TASK on r²SCAN geometries gives P63mc 4H-SiC with 0.781% substitution of Si by Te (3.8×10²⁰ cm⁻³) (neutral dopant in a periodic supercell, hexagonal site with 4 C neighbors, undoped r2SCAN lattice parameters, 3m site symmetry, without SOC) (remark: not checked against measurements; another form is close in energy, and other methods may prefer it) a calculated mean energy of the Te p level in the gap (above the valence band edge) of 1.99 eV, a calculated bottom of the Te p level in the gap (above the valence band edge) of 1.74 eV, a calculated top of the Te p level in the gap (above the valence band edge) of 2.12 eV, a degree of filling of the tellurium p level in the forbidden gap of 100 % and a share on Te of the Te p level in the gap of 33 %.